Computed values

PBEsol run on TaNbSi2P2 (P4mm), S substituting for P (next to 4 Nb, 4 P and 1 Ta), 1 in 16 finished: substitution energy = -0.06 eV